Task: estimate the r2SCAN+rVV10//rev-vdW-DF2 result for the reaction Ru(EtCp)2* → Ru(cyclo[C(CH2CH2)CHCHCHCH])(EtCp)* + H* on Al/Ru-terminated RuAl(110) (remark: the same calculation in rev-vdW-DF2 missed its lab check; the slab's lower magnetic state isn't used).
Answer: intrinsic activation energy of the surface step, from the adsorbed reactant 0.69 eV and transition-state energy relative to the gas-phase reactant -0.82 eV

Q: What does DD-r2SCAN give for a pair made of substitutional Ca on the Hf site and an O vacancy in baddeleyite-type HfO₂ (on the O site with 3 Hf neighbours at a mean 2.08 Å, net spin 1 μB at charge +1 and 0 μB at charge 0) (remark: one charge is never the lowest (negative U); such values missed their lab check)?
A: The effective vibrational energy ħΩ of the charge +1 state along the +1/0 configuration coordinate is 29 meV, the Franck–Condon shift dFC in charge state 0, from the geometry of charge state +1 is 1.46 eV, the HR factor, q = 0, starting at the q = +1 geometry is 41, the effective vibrational energy ħΩ of the charge 0 state along the +1/0 configuration coordinate is 31 meV and the emission bandwidth at 0 K for electron capture by a center of charge +1 is 0.57 eV.

Q: What does r2SCAN meta-GGA give for interstitial K at the full screw dislocation core in Si (space group Fd3̄m) (Burgers vector 1/2⟨110⟩, line along ⟨110⟩, core structure: glide set, reconstructed with a double period, one defect per 15.4 Å of line)?
A: The shortest interatomic distance to K at the core in charge state +1 is 3.00 angstrom, the q_Löwdin(K) at the dislocation core, defect charge q = +1 is 0.84 e, the core-centre distance of the minimum-energy site, charge +1 is 3.1 angstrom and the excess Voronoi volume, in the undecorated dislocation core, of the lowest-energy site for defect charge +1 is 2.0 %.

Task: estimate the PBE0-D3(BJ)//ωB97X-D3(BJ) result for the gas-phase ligand exchange InF3 + TiCl4 → InClF2 + TiCl3F (remark: not checked against measurements).
Answer: H(products) − H(reactants) at 298 K -84.8 kJ/mol

Task: estimate the rev-vdW-DF2 result for Al(dmap)I adsorbed on Al/Cu-terminated θ-CuAl2(101) (dmap: 1-dimethylamino-2-propoxide).
Answer: Bader net charge Q_ads 0.23 e, adsorbate-induced work function change, one adsorbate per 1.41 nm² -1.20 eV and highest-frequency harmonic mode of the adsorbate 3049 cm-1

Q: What does PBEsol (partly with r2SCAN force constants) + T-matrix and Boltzmann transport give for substitutional W on the Ge site in argutite (GeO₂) (charge +2, no free-carrier scattering, 1e20 defects/cm³, averaged over directions) (remark: the same calculation in r2SCAN missed its lab check on dopants that give free carriers; the defect's scattering is probably a little low; rough, as a distortion around the defect is nearly unstable)?
A: The reduction in lattice thermal conductivity at 300 K is 30 % and the defect-induced thermal resistivity at 300 K is 9.7 m K/kW.

Task: estimate the G0W0@ωB97X-D3(BJ)//ωB97X-D3(BJ) result for gaseous Y(OH)(OEt)2 (name: diethoxo(hydroxo)yttrium) (remark: not checked against measurements).
Answer: binding energy of the occupied level numbered 13 from the HOMO, degenerate sets counted once 32.4 eV and binding energy of the occupied level numbered 14 from the HOMO, degenerate sets counted once 32.6 eV

Task: estimate the HSE06 on r2SCAN+rVV10 geometries result for polar orthorhombic (Pca21) Hf₀.₅Zr₀.₅O₂ with Be on 3.12% of the cation sites and compensating vacancies on 1.56% of the O sites ((001) film at 0% biaxial strain, one quasi-random Zr16Hf15BeO63 cell, lowest unconstrained path found for polarization reversal in 32 formula units) (remark: not checked against measurements).
Answer: polarization switching barrier 29.0 meV per formula unit

Task: estimate the harmonic transition-state theory on r2SCAN+rVV10//rev-vdW-DF2 result for the elementary step CH₂CH₂N(CH₂)CH₂* + * → CH₂CH₂NCH₂* + CH₂* on Al-terminated Ni₂Al₃(101̄1) (remark: the same calculation in rev-vdW-DF2 missed its lab check on barriers).
Answer: base-10 logarithm of the forward reaction rate constant in s⁻¹ at 200 °C -3.2, base-10 logarithm of the forward reaction rate constant in s⁻¹ at 300 °C -0.1, base-10 logarithm of the forward reaction rate constant in s⁻¹ at 400 °C 2.0 and log10 kb (s⁻¹ per site, unit coverages) at 300 °C -6.7

Q: What does r2SCAN+rVV10 give for the reaction N-Ta(NtBu)(NEt2)2* + NH2 → N-Ta(NtBu)(NEt2)(NEtCHMe)* + NH3 (hydrogen abstraction by a radical; following N-H* + Ta(NtBu)(NEt2)3 → N-Ta(NtBu)(NEt2)2* + HNEt2; the grafted Ta is bonded to one N of the surface) on θ-TaN(0001) capped by a complete NH layer in place of the next N plane (0.89 nm² cell) (remark: not checked against measurements)?
A: The activation barrier relative to the adsorbed state is 0.03 eV.

Q: What does r2SCAN meta-GGA give for an In atom (neighbours O at 2.03, 2.08, 2.09 and 2.20 Å; nearest metal Zn at 3.10 Å; 2.44 Å from the defect) at an O vacancy (charge +2; the missing O was bonded to 1 In, 1 Ga and 1 Zn; nearest metals Zn at 2.3 Å, In at 2.4 Å, Ga at 2.6 Å, In at 3.0 Å and In at 3.2 Å) in a-In–Ga–Zn–O with cation ratio In:Ga:Zn = 2:3:1 (remark: not checked against measurements; a learned potential made the glass; includes a lasting rearrangement of the glass; without the cell's charged background, about 0.2 eV higher per unit of positive charge; with the core hole its sign may differ)?
A: The initial-state indium 1s core-electron binding energy minus its mean value in the film without defects is 1.19 eV and the In 1s binding energy shift without final-state effects, relative to the same atom in the absence of the defect is 0.80 eV.

Task: estimate the r2SCAN+rVV10 result for Janus monolayer SnSiTe₂ of SnS type with Si–Te in the top sublayer and Sn–Te in the bottom sublayer (relaxed from a polar start) (remark: not checked against measurements; another form is lower than the polar one).
Answer: VBM w.r.t. upper vacuum, at 0.76 ΓX from Γ -4.474 eV and conduction band minimum relative to the vacuum above (at 0.12 of the way from Y to S) -3.726 eV

Task: estimate the optB86b-vdW on r2SCAN geometries result for vacancy-mediated Os diffusion on the Ti sublattice in Ti₂CN (space group I4₁/amd) (an ordered alloy) (remark: the same calculation in r2SCAN missed its lab check).
Answer: extrinsic diffusion activation energy (fixed vacancy concentration) 3.84 eV

Q: What does PBEsol ΔSCF on r2SCAN+rVV10 geometries give for an N atom (bonded to 2 C and Ta, and to Ga of the surface) of intact adsorbed Ta(NMe2)5 on bare GaAs (110) substrate (coverage 0.74 per nm²) (remark: its lab check passed, but had no case like this)?
A: The binding energy Eb of the nitrogen 1s level with respect to the vacuum level of the surface without adsorbates (calibrated to one measured line) is 403.28 eV.

Task: estimate the r2SCAN meta-GGA result for P on Si's site with added H near the interface of HfO2/SiO2 on Si(001) (7.2 Å into the Si from interface 1, the upper (001) face of Si against SiO2) (remark: one site in one model; a metastable level in HSE06; the passivant doesn't stay bonded at the defect; the same calculation in HSE06 missed its lab check).
Answer: +2/+1 CTL with respect to the VBM of Si 0.16 eV and +1/0 CTL with respect to the VBM of Si 0.06 eV

Q: What does r2SCAN+rVV10 give for the etch step (*O)2SiF2 + HF(g) + H2O(g) → (*O)SiF3 + *OH + H2O(g) (HF breaking the Si-O back bond, with H2O as the proton's relay) on α-quartz SiO2(0001) with 9.7 F per nm² (1.44 nm² cell) (remark: a state may be no true minimum)?
A: The interatomic distance between the newly bonded Si and F atoms in the product is 1.57 angstrom and the interatomic distance between the newly bonded O and H atoms in the product is 0.96 angstrom.